First-principles data

CaTiO₃ (perovskite) with 2 K_Ca and 1 O-site vacancy per 8 f.u., unstressed, most stable arrangement identified, Pm space group, pseudo-cubic notation with a ≤ b ≤ c | PBEsol on r²SCAN+rVV10 geometries (remark: not checked against measurements) | mean Born effective charge Z*aa of Ti 6.49 e | average Born dynamical charge of Ti along b 6.78 e | site-averaged BEC of Ti along c 6.58 e | mean Born effective charge Z*aa of O -3.02 e | average Born dynamical charge of O along b -3.10 e | site-averaged BEC of O along c -3.02 e
perovskite BaTiO3 with 2 Ca for Ba and 2 Zr for Ti in 8 formula units, one quasi-random cell, stress-free, space group Cm, pseudocubic axes a ≤ b ≤ c | PBEsol on r²SCAN+rVV10 geometries (remark: not checked against measurements; its symmetry isn't settled) | mean Born effective charge Z*aa of Ti 6.14 e | average Born dynamical charge of Ti along b 6.14 e | site-averaged BEC of Ti along c 5.09 e | mean Born effective charge Z*aa of Zr 6.61 e | average Born dynamical charge of Zr along b 6.61 e | site-averaged BEC of Zr along c 6.16 e
anatase TiO2 with 1 Bi for Ti and 1 interstitial H in 16 formula units, lowest arrangement found, stress-free, space group Pm, the ideal anatase cell's axes a ≤ b | PBEsol on r²SCAN+rVV10 geometries (remark: not checked against measurements) | mean Born effective charge Z*aa of Ti 6.40 e | average Born dynamical charge of Ti along b 6.23 e | site-averaged BEC of Ti along c 5.53 e | mean Born effective charge Z*aa of Bi 5.06 e | average Born dynamical charge of Bi along b 4.59 e | site-averaged BEC of Bi along c 4.88 e
(Pb, Ta) co-doped rutile TiO₂ with 1 Pb and 2 Ta on Ti sites in 16 formula units, most stable of the configurations tested, unstressed P1 structure, axes as in ideal rutile with a ≤ b | PBEsol on r²SCAN+rVV10 geometries (remark: not checked against measurements; the rutile cell can't hold a distortion that may lower it) | mean Born effective charge Z*aa of Ti 6.04 e | average Born dynamical charge of Ti along b 6.09 e | site-averaged BEC of Ti along c 7.12 e | mean Born effective charge Z*aa of Ta 7.43 e | average Born dynamical charge of Ta along b 7.22 e | site-averaged BEC of Ta along c 8.77 e
(Na, Nb) co-substituted perovskite CaTiO₃ (1 Na on Ca sites and 1 Nb on Ti sites per 8 formula units), P1, one SQS, σij = 0, pseudocubic frame with a ≤ b ≤ c | PBEsol on r²SCAN+rVV10 geometries (remark: not checked against measurements) | mean Born effective charge Z*aa of Ti 6.94 e | average Born dynamical charge of Ti along b 6.84 e | site-averaged BEC of Ti along c 6.65 e | mean Born effective charge Z*aa of Nb 7.89 e | average Born dynamical charge of Nb along b 7.71 e | site-averaged BEC of Nb along c 7.83 e
anatase-phase TiO₂ in which 1 La and 1 V replace Ti atoms in a cell of 16 formula units, lowest-energy config. found, stress σ = 0, s.g. P1, ideal anatase axes a ≤ b | PBEsol on r²SCAN+rVV10 geometries (remark: not checked against measurements) | mean Born effective charge Z*aa of Ti 6.28 e | average Born dynamical charge of Ti along b 6.15 e | site-averaged BEC of Ti along c 5.54 e | mean Born effective charge Z*aa of V 6.91 e | average Born dynamical charge of V along b 5.45 e | site-averaged BEC of V along c 6.29 e